First-principles data

tetragonal LiCu3 [I4/mmm], biaxially strained by -1% in the (110) plane / PBE / lattice parameter a: 3.646 Å / cell length c: 7.273 Å / mass density: 6.788 g cm⁻³ / ⟨dNN⟩: 2.555 Å / distance from copper to the closest atom in its first coordination shell: 2.555 Å / largest Cu–ligand distance in the first coordination shell: 2.602 Å
monoclinic NaLaScNbO6 [C2/m], uniaxial [100] strain of +3% / r2SCAN / lattice parameter a: 8.170 Å / length of lattice vector b: 7.976 Å / cell length c: 7.973 Å / mass density: 5.060 g cm⁻³ / ⟨dNN⟩: 2.095 Å / distance from scandium to the closest atom in its first coordination shell: 2.067 Å
orthorhombic MnPtNi2 [Pmmm], uniaxial [001] strain of -0.5% / PBE / lattice parameter a: 2.697 Å / length of lattice vector b: 3.645 Å / cell length c: 5.225 Å / mass density: 11.88 g cm⁻³ / ⟨dNN⟩: 2.591 Å / distance from manganese to the closest atom in its first coordination shell: 2.607 Å
rutile-type zinc fluoride, biaxially strained by +2.4% in the (001) plane / PBE / lattice parameter a: 4.918 Å / cell length c: 3.122 Å / mass density: 4.546 g cm⁻³ / ⟨dNN⟩: 2.065 Å / distance from fluorine to the closest atom in its first coordination shell: 2.065 Å / largest F–ligand distance in the first coordination shell: 2.126 Å [experiment: unstrained ZnF2 (rutile, P42/mnm): a = 4.72, c = 3.14 Å, density 4.95 g/cm³ (296 K, X-ray density)]
trigonal Ba2ZrTiSe6 [P-3m1] / PBEsol / lattice parameter a: 7.017 Å / cell length c: 6.118 Å / mass density: 5.649 g cm⁻³ / ⟨dNN⟩: 2.763 Å / distance from zirconium to the closest atom in its first coordination shell: 2.651 Å / largest Zr–ligand distance in the first coordination shell: 2.651 Å
rhombohedral lithium niobate [R3c] / PBE / lattice parameter a: 5.183 Å / cell length c: 14.00 Å / mass density: 4.524 g cm⁻³ / ⟨dNN⟩: 1.923 Å [experiment: a = 5.147, c = 13.862 Å (hexagonal), density 4.64 g/cm³ (trigonal, X-ray density)]
monoclinic AlIn5As6 [Cm], uniaxial [010] strain of -1% / PBEsol / lattice parameter a: 7.388 Å / length of lattice vector b: 12.62 Å / cell length c: 7.388 Å / mass density: 5.381 g cm⁻³ / ⟨dNN⟩: 2.554 Å / distance from arsenic to the closest atom in its first coordination shell: 2.472 Å
trigonal HfSnS4 [P3m1], biaxially strained by +1% in the (0001) plane / PBE+D3(BJ) / lattice parameter a: 3.671 Å / cell length c: 11.60 Å / mass density: 5.217 g cm⁻³ / ⟨dNN⟩: 2.568 Å / distance from hafnium to the closest atom in its first coordination shell: 2.555 Å / largest Hf–ligand distance in the first coordination shell: 2.556 Å